{"formula": "OV⁰ in 3C-SiC at (+0.8, +0.8, 0)% strain", "xc": "r2SCAN", "zero-phonon line [eV]": 1.377, "Huang–Rhys vibronic coupling parameter S": 1.86, "radiative decay lifetime [ns]": 23.6, "Stark dipole Δμz [D]": -1.62}